First-principles data

We ran r²SCAN+rVV10 on a free-standing (010) slab of monoclinic (P21/c) HfO₂ with 6 cation layers (each face with 2 O exchanged for NH per 26 Å²) (remark: not checked against measurements) and found that its γ_surf (mean of both faces, relative to the crystal and free NH3 and H2O at 0 K) is 3.06 J/m², its ΔE vs. bulk m-phase (P21/c) and free NH₃ and H₂O at 0 K is 838.3 meV per cation and its formation energy per NH replacing one O of the pristine slab, using NH₃ and producing H₂O (negative if favorable) is 1.038 eV.

We ran one-shot HSE06 on r²SCAN+rVV10 orbitals and geometries on a free-standing (011) slab of antipolar orthorhombic (Pbca) ZrO₂ with 8 cation layers (6 adsorbed H₂O per face per 74 Å² surface unit cell, indices based on a 10.1 × 5.3 × 5.1 Å unit cell) (remark: the same calculation in r2SCAN+rVV10 missed its lab check) and found that its γ_surf (mean of both faces, relative to the crystal and free H2O at 0 K) is -0.06 J/m² and its reaction energy per H₂O taken up by the bare film (negative if exothermic) is -1.284 eV.

We ran r²SCAN+rVV10 on rescaled PBEsol geometries on the (7 -1 1)-oriented surface of cubic Al (No. 225) (stepped surface with (100) terraces, unreconstructed) (remark: not checked against measurements) and found that its γ_surf is 1.30 J/m².

We ran PBEsol on r²SCAN+rVV10 geometries on a free-standing (001) film of 4 cation layers cut from polar orthorhombic (Pca21) Hf0.5Zr0.5O2 (polar axis c, Hf and Zr in alternate planes, with 1 × (F⁻ added on the positive face and O replaced by F on the negative face) per 26 Å² cell) (remark: not checked against measurements) and found that its γ_surf (mean of both faces, relative to the crystal and free HF and H2O at 0 K) is 1.02 J/m², its ΔE vs. bulk m-phase (P21/c) and free HF and H₂O at 0 K is 475.0 meV per cation, its relative energy of the parent bulk polymorph, referenced to bulk monoclinic P21/c is 55.8 meV per cation and its difference in vacuum energy level, positively poled face minus negatively poled face is -0.95 eV.

We ran optB88-vdW//rev-vdW-DF2 on the (111) facet of orthorhombic Ni₂Si (No. 62) (outer planes as cut: Si/Ni2/Si/Si at depths of 0.0/0.2/0.4/0.6 Å, axes: 5.0 × 3.7 × 7.0 Å) (remark: not checked against measurements) and found that its γ_surf (at mid-range chemical potentials) is 2.11 J/m².

We ran r²SCAN+rVV10 on rescaled PBEsol geometries on the (2 2 -1)-oriented surface of cubic AlRu (No. 221) (vicinal of (110), no reconstruction, lowest-energy step termination at mid-range μ in PBEsol, lowest CN = 7 (Al), Al step excess of +0.5 atoms per period over bulk and terrace contributions) (remark: not checked against measurements) and found that its γ_surf (chemical potentials midway between the pure elements' limits) is 2.70 J/m².

We ran LDA on r²SCAN+rVV10 geometries on a substrate-free GeO₂ film (tetragonal rutile, P42/mnm) with (110) orientation and 6 layers of cations (before adsorption) (remark: not checked against measurements) and found that its γ_surf (mean of both faces) is 1.30 J/m², its total energy referenced to the bulk rutile structure (space group P42/mnm) is 242.0 meV per cation and its absolute value of the vacuum-level discontinuity across the film is 0.00 eV.

We ran LDA on r²SCAN+rVV10 geometries on a freestanding anatase (I41/amd) TiO₂ (101) slab with 4 cation layers (2×1 cell, with 1 × (O replaced by 2 F) on each face per 39 Å² cell) (remark: not checked against measurements) and found that its γ_surf (mean of both faces, relative to the crystal and free HF and H2O at 0 K) is 0.15 J/m², its formation energy of the F-substituted slab from the clean slab and HF with loss of H₂O, per O replaced by 2 F (negative if favourable) is -1.533 eV and its absolute value of the vacuum-level discontinuity across the film is 0.00 eV.